Computed values

Within r2SCAN+rVV10, a single Pd adatom on Mo(211) (remark: this method missed its lab check on barriers; the program warned about an electronic state; the slab's magnetism may be an artefact) is found to have a barrier for exchange with a surface atom of 1.706 eV.